Computed values

[LAK ΔSCF on r2SCAN geometries] a-In–Ga–Zn–O with cation ratio In:Ga:Zn = 2:1:1, O atom (neighbours In at 2.08 Å (which has 4 O), In at 2.20 Å (5 O), In at 2.22 Å (5 O), In at 2.23 Å (5 O); 2.3 Å from the defect) at an O vacancy (charge 0; the missing O was bonded to 3 In; nearest metals In at 1.7 Å, In at 1.9 Å, In at 2.3 Å, In at 3.1 Å and Ga at 3.3 Å) (remark: not checked against measurements; a learned potential made the glass): core-level O 1s binding-energy shift (relative to its element's mean in the defect-free film) = -0.13 eV
[RPBE//rev-vdW-DF2] dissociation of adsorbed Si₂H₆ into adsorbed SiH₃SiH₂ and an adsorbed H atom on Si-terminated PtSi(011) (axes b < a < c): energy of the transition state relative to the gas-phase reactant = 0.49 eV
[r2SCAN+rVV10] hydroxylated monoclinic-phase HfO₂(1̄11) with 2.3 terminal OH/nm² and 2.3 bridging OH/nm², after adsorbing 4.6 HF/nm², removal of one surface atom as H2O(g), lateral cell area of 1.31 nm² (remark: not checked against measurements; a rebuilt layer, which a real surface needn't reach; an upper bound): removal energy (at the easiest site found, with any ligands taken from the surface) = 1.36 eV
[collision-limit rate theory on r2SCAN-D4//ωB97X-D3(BJ)] vapor-phase ligand metathesis of NiCl₂ with BH₃ giving NiHCl and BH₂Cl (remark: not checked against measurements; no saddle was found, and the real rate may be far lower; the pair may be trapped as a complex): log10 of an upper bound on the rate constant in cm³ molecule⁻¹ s⁻¹ (100 °C, high-pressure limit) = -15.6, log10 of an upper bound on the rate constant in cm³ molecule⁻¹ s⁻¹ (200 °C, high-pressure limit) = -13.8, log10 of an upper bound on the rate constant in cm³ molecule⁻¹ s⁻¹ (300 °C, high-pressure limit) = -12.7, log10 of an upper bound on the rate constant in cm³ molecule⁻¹ s⁻¹ (400 °C, high-pressure limit) = -11.9
[scalar-relativistic CCSD(T)] Mo–Pt pair (neutral atoms, isolated), lowest electronic state found, head-on collision, vs. center-of-mass energy (remark: not checked against measurements): distance of closest approach (at 300 eV) = 0.959 Å, distance of closest approach (at 1000 eV) = 0.728 Å, distance of closest approach (at 3000 eV) = 0.533 Å
[ωB97M-V//ωB97X-D3(BJ)] dissociation of MnCl(CO)₃⁻ into Mn(CO)₃ and Cl⁻ in the gas phase (remark: not checked against measurements; the double hybrid and the other functionals disagree): dissociation energy at 0 K = 2.50 eV
[PBEsol ΔSCF on r2SCAN+rVV10 geometries] α-cristobalite SiO₂(101) surface with 4.9 single silanol groups per nm², C atom (in C6H17N2OZr; bonded to 2 H, N and C; one of 2 alike) of the adsorbed product of the step O-Zr(NEtMe)3* + H2O → O-Zr(NEtMe)2(OH)* + HNEtMe (earlier: Zr(NEtMe)4 binds at O-H and loses NEtMe as HNEtMe), surface concentration Γ = 0.61 nm⁻² (remark: its lab check passed, but had no case like this; the product may have lower forms): core-level C 1s binding energy (from the vacuum level of the adsorbate-free surface, calibrated to one measured line) = 290.64 eV
[transition-state theory on CCSD(T)//PBE0-D3(BJ)] gas-phase reaction ZrCl4 + HF → ZrFCl3 + HCl (remark: not checked against measurements; the reactants first form a complex; the barrier from the reactants' complex may be much higher): log10 of the rate per molecule in s⁻¹ under 100 Pa of the co-reactant (200 °C) = 2.7, log10 of the rate per molecule in s⁻¹ under 100 Pa of the co-reactant (300 °C) = 2.8, log10 of the rate per molecule in s⁻¹ under 100 Pa of the co-reactant (400 °C) = 2.9
[RPBE on r2SCAN geometries] Cu [Fm-3m], Bi on Cu's site at the coherent twin boundary on (111) (remark: not checked against measurements): segregation energy (on the site nearest the fault plane, negative if bound) = -0.058 eV
[r2SCAN+rVV10] borophosphosilicate glass (BPSG) with 3 B and 2 P atoms per 14 Si atoms (Si₂₈B₆P₄O₇₅ cell), reaction B-O + H2O → B-OH + H-O of one molecule with one B-O bond, at one 1.37 Å bond picked for a low transition state, with the attacked B bonded to 3 O, and the leaving O to 1 B and 1 Si at an angle of 123° to the bond, at the transition state (remark: the glass is a bond-switching model): Bader charge of the attacked B = 2.45 e, Bader charge of the leaving O = -1.51 e, Bader charge of the molecule's O = -1.45 e, Bader charge of the transferred H = 0.66 e
[r2SCAN+rVV10//rev-vdW-DF2] reaction Mo(N(CH3)2)2* + O* → Mo(CH3NCH2)(N(CH3)2)* + OH* on Mo(110) (remark: this method puts whole depositions too far uphill): reaction energy (each species adsorbed separately) = 0.29 eV
[r2SCAN+rVV10] NiAl(110) + 17.3 O/nm² (adsorbed on the bare surface), removal of one surface atom as AlO(g), lateral cell area of 0.92 nm² (remark: not checked against measurements; a rebuilt layer, which a real surface needn't reach; an upper bound; its electronic state is in doubt; r2SCAN+rVV10's magnetism here may be an artefact): removal energy (at the easiest site found, with any ligands taken from the surface) = 6.86 eV
[transition-state theory on r2SCAN+rVV10] clean (0001) facet of Ru, reaction Hf(MeCp)2Me(OMe) → C14H19HfO* + H* (by C-H scission; Hf(MeCp)2Me(OMe) = methoxo(methyl)bis(methylcyclopentadienyl)hafnium) at a full inhibitor layer of (dimethylamino)trimethylsilane (bound by SiMe3(NMe2) → SiC5H14N* + ½ H2; 1.9 per nm²), 1.57 nm² supercell, gas pressure 10 Pa (remark: not checked against measurements; an unconfirmed saddle; the inhibitors move aside, over an unknown barrier; with estimated vibrations): Arrhenius activation energy of the reaction from the adsorbed state (250 °C) = 0.41 eV, log10 of the prefactor of the reaction from the adsorbed state in s⁻¹ (250 °C) = 10.5, log10 of the rate constant of the reaction from the adsorbed state in s⁻¹ (250 °C) = 6.5, log10 of the reverse rate constant in s⁻¹ (250 °C) = 9.2, log10 of the reaction probability per collision (250 °C) = -6.7
[transition-state theory on ωB97M-V//r2SCAN+rVV10] H-capped silicon (100)-(2×1) surface, one H on each atom of the dimers, reaction Mo(MeCp)(CO)2(NO) → Mo(CO)2(NO)* + MeCp* (opening one of the surface's Si-Si bonds; Mo(MeCp)(CO)2(NO) = dicarbonyl(methylcyclopentadienyl)(nitrosyl)molybdenum), 1.18 nm² supercell, gas pressure 10 Pa (remark: r2SCAN+rVV10 missed its lab check on sticking probabilities; a lower path may exist; with estimated vibrations): log10 of the rate constant of the reaction from the adsorbed state in s⁻¹ (250 °C) = -17.8
[TASK] interstitial H in the Si₃N₄/Si(001) interface region, 0.3 Å into the Si from interface 2, bonded to 1 N at charge +1, bonded to 1 N at charge -1 (remark: one site in one model; shallow levels aren't counted; the H stays a proton, with its electrons on the stack's own atoms): stable charge with the Fermi level at the VBM of Si = 1 e, stable charge with the Fermi level at the CBM of Si = 0.00 e
[transition-state theory on rev-vdW-DF2//r2SCAN+rVV10] hydroxylated m-ZrO₂(1̄11) surface (4.5 bridging OH/nm²), reaction O-H* + HfCpCl3 → O-Hf(C5H5)Cl2* + HCl (HfCpCl3 = trichloro(cyclopentadienyl)hafnium), 1.33 nm² supercell, gas pressure 10 Pa (remark: this method missed its lab check on sticking probabilities; a higher saddle may lie on the way; an unconfirmed saddle; an upper limit; includes a rearrangement of the surface; with estimated vibrations): log10 of the rate constant of the reaction from the adsorbed state in s⁻¹ (250 °C) = -1.1